DFT results

With r2SCAN, we obtain for neutral antisite Au on the Si sublattice (Au_Si) in V6AuSi (Pm-3) (periodic cell with 32 atoms) an average outward displacement of the defect's nearest neighbors of 0.110 Å and a greatest distance moved by any host atom of 0.124 Å.

Calculations on NaO2Cl (C2/c) with r2SCAN yield a formation energy of -0.72 eV atom⁻¹. Experiment gives it a formation enthalpy of -307 kJ/mol (298.15 K).

Calculations on neutral antisite Ga on the Hf sublattice (Ga_Hf) in Hf2Mn3Ga (R-3m) (24 atoms per supercell, pure elements as reference) with PBEsol yield a formation energy of 0.88 eV.

Calculations on a Sr4Ca3(101) slab (I4/mmm) (9.1 Å thin film) with optB88-vdW yield a workfunction of 2.51 eV.

With r2SCAN, we obtain for a Zr2AuC(001) slab (Cmcm) (7.0 Å thin film) a surface energy per unit area of 1.72 J/m^2.

With vdW-DF-C09, we obtain for substitutional N on the O site (N_O) (6-fold site) in La2O3 (lanthanum sesquioxide) (C2/m) (-1% biaxial strain in the (11-20) plane, 1/18 doping) (remark: doubtful) a total spin magnetic moment of the cell of 1 Bohr magnetons.

With optB88-vdW, we obtain for a Nb2MoGa2(100) slab (P4/mbm) (13.5 Å thin film) a theoretical band gap E_g of 0.00 eV.

Calculations on a sheet of Sn3O4 (tritin tetraoxide) (P21/c) (2 ML) with r²SCAN+D3(BJ) yield an electron affinity χ of 2.98 eV.

Calculations on Cd3Zn2Se3Te2 (Cm) with HSE06 yield an a-axis lattice constant of 22.60 Å, a length of lattice vector b of 4.330 Å, a c lattice constant of 6.116 Å, a ρ_calc of 5.526 g/cm³, a mean nearest-neighbour distance of 2.583 Å and a conventional unit cell angle β of 105.4 deg.

Calculations on substitutional S on the Cl site (S_Cl) (site 2 of 3) in La4InCl5 (P-1) (1 out of 20) with r2SCAN yield a substitution energy of -0.67 eV.

With LDA, we obtain for substitutional Ta on the Sr site (Ta_Sr) in tetragonal strontium hafnium oxide (I4/mcm) (1 out of 8) (remark: doubtful: it includes the strain energy of another functional's geometry) a substitution energy of 7.57 eV.

With PBEsol, we obtain for substitutional Gd on the Sr site (Gd_Sr) in infinite-layer SrCuO2 (1 out of 8) (remark: doubtful) a substitution energy of -2.57 eV.

Calculations on substitutional I on the Cl site (I_Cl) (site 2 of 3) in β-Y2NCl3 (1 out of 18) with RS-DDH yield a theoretical widest band gap in the vicinity of the Fermi level of 3.812 eV and a theoretical E_LUMO − E_HOMO of 3.812 eV.

Calculations on ScNiAlO4 (Imma) with PBEsol+DMFT (remark: not the ground state) yield a highest long-lived on-site d-electron moment in the paramagnetic (PM) phase of 1.871 Bohr magnetons and an instantaneous d-shell moment (maximum over sites) of 1.911 Bohr magnetons.

With PBEsol+DMFT, we obtain for a neutral N interstitial (N_i) in CrWN2 (Cm) (periodic cell with 32 atoms) a highest long-lived on-site d-electron moment in the paramagnetic (PM) phase of 2.044 Bohr magnetons and an instantaneous d-shell moment (maximum over sites) of 2.592 Bohr magnetons.

With PBEsol, we obtain for a Fe4Zn3(001) slab (I4/mmm) (10.0 Å thin film) a total magnetic moment per atom of 1.03 μ_B/atom.